First-principles data

Sn2Al3CrY3 [#189] was studied in r2SCAN (remark: metallic, and in good metals electrons carry most of the heat), where its bulk over shear modulus equals 1.39, its longitudinal sound speed equals 5.32 km/s, its transverse sound speed equals 3.22 km/s, its mean sound speed equals 3.56 km/s, its Debye temperature equals 377 K and its minimum lattice thermal conductivity equals 0.83 W/(m K). double perovskite MoMnSr2O6 [#14] was studied in r2SCAN+U, where its bulk over shear modulus equals 2.16, its longitudinal sound speed equals 6.35 km/s, its transverse sound speed equals 3.40 km/s, its mean sound speed equals 3.80 km/s, its Debye temperature equals 483 K and its minimum lattice thermal conductivity equals 1.3 W/(m K). CuBaTe2O7 [#40] was studied in r2SCAN, where its bulk over shear modulus equals 1.82, its longitudinal sound speed equals 5.07 km/s, its transverse sound speed equals 2.85 km/s, its mean sound speed equals 3.18 km/s, its Debye temperature equals 392 K and its minimum lattice thermal conductivity equals 1.0 W/(m K). Within r2SCAN, Ti2Cu3 [P4/nmm] (remark: metallic, and in good metals electrons carry most of the heat) is found to have a bulk over shear modulus of 2.29, a longitudinal sound speed of 5.82 km/s, a transverse sound speed of 3.06 km/s, a mean sound speed of 3.42 km/s, a Debye temperature of 427 K and a minimum lattice thermal conductivity of 1.2 W/(m K). γ-Ta2Ba4O9 [#176] was studied in r2SCAN, where its bulk over shear modulus equals 2.38, its longitudinal sound speed equals 4.42 km/s, its transverse sound speed equals 2.30 km/s, its mean sound speed equals 2.57 km/s, its Debye temperature equals 293 K and its minimum lattice thermal conductivity equals 0.74 W/(m K). Cr3MgY4O12 [#2] was studied in r2SCAN+U, where its bulk over shear modulus equals 1.89, its longitudinal sound speed equals 7.72 km/s, its transverse sound speed equals 4.30 km/s, its mean sound speed equals 4.79 km/s, its Debye temperature equals 641 K and its minimum lattice thermal conductivity equals 1.8 W/(m K). Within r2SCAN, Al5Co4Mn [#123] (remark: metallic, and in good metals electrons carry most of the heat) is found to have a bulk over shear modulus of 1.35, a longitudinal sound speed of 7.04 km/s, a transverse sound speed of 4.30 km/s, a mean sound speed of 4.75 km/s, a Debye temperature of 622 K and a minimum lattice thermal conductivity of 1.7 W/(m K). Within r2SCAN, Ga6Ir5Ru [#71] (remark: metallic, and in good metals electrons carry most of the heat) is found to have a bulk over shear modulus of 2.56, a longitudinal sound speed of 5.00 km/s, a transverse sound speed of 2.53 km/s, a mean sound speed of 2.84 km/s, a Debye temperature of 353 K and a minimum lattice thermal conductivity of 0.98 W/(m K). Within r2SCAN, IrBa3KO6 [#167] is found to have a bulk over shear modulus of 2.06, a longitudinal sound speed of 4.48 km/s, a transverse sound speed of 2.43 km/s, a mean sound speed of 2.72 km/s, a Debye temperature of 315 K and a minimum lattice thermal conductivity of 0.79 W/(m K). Pt2PdNb [#59] was studied in r2SCAN (remark: metallic, and in good metals electrons carry most of the heat), where its bulk over shear modulus equals 2.78, its longitudinal sound speed equals 4.88 km/s, its transverse sound speed equals 2.41 km/s, its mean sound speed equals 2.70 km/s, its Debye temperature equals 323 K and its minimum lattice thermal conductivity equals 0.87 W/(m K). Within r2SCAN+rVV10, La3GeSe2 [#71] (remark: metallic, and in good metals electrons carry most of the heat) is found to have a bulk over shear modulus of 1.72, a longitudinal sound speed of 4.46 km/s, a transverse sound speed of 2.55 km/s, a mean sound speed of 2.83 km/s, a Debye temperature of 274 K and a minimum lattice thermal conductivity of 0.56 W/(m K). Within r2SCAN, Co2CrScSb2 [#31] (remark: metallic, and in good metals electrons carry most of the heat) is found to have a bulk over shear modulus of 1.52, a longitudinal sound speed of 5.04 km/s, a transverse sound speed of 2.98 km/s, a mean sound speed of 3.30 km/s, a Debye temperature of 377 K and a minimum lattice thermal conductivity of 0.90 W/(m K). La4BaS5 [#12] was studied in r2SCAN+rVV10 (remark: metallic, and in good metals electrons carry most of the heat), where its bulk over shear modulus equals 1.91, its longitudinal sound speed equals 4.94 km/s, its transverse sound speed equals 2.74 km/s, its mean sound speed equals 3.06 km/s, its Debye temperature equals 306 K and its minimum lattice thermal conductivity equals 0.65 W/(m K). Within r2SCAN, GaAu4Ba2Ge3 [#115] (remark: metallic, and in good metals electrons carry most of the heat) is found to have a bulk over shear modulus of 2.36, a longitudinal sound speed of 3.42 km/s, a transverse sound speed of 1.78 km/s, a mean sound speed of 1.99 km/s, a Debye temperature of 209 K and a minimum lattice thermal conductivity of 0.48 W/(m K). Measurements on VO2 (P21/c) find a Debye temperature of 750 K. Within r2SCAN+U, VO2 [#1] is found to have a bulk over shear modulus of 1.81, a longitudinal sound speed of 7.73 km/s, a transverse sound speed of 4.36 km/s, a mean sound speed of 4.85 km/s, a Debye temperature of 667 K and a minimum lattice thermal conductivity of 2.0 W/(m K). TiCoSr2O6 [#225] was studied in r2SCAN+U, where its bulk over shear modulus equals 1.62, its longitudinal sound speed equals 7.75 km/s, its transverse sound speed equals 4.51 km/s, its mean sound speed equals 5.00 km/s, its Debye temperature equals 665 K and its minimum lattice thermal conductivity equals 1.9 W/(m K).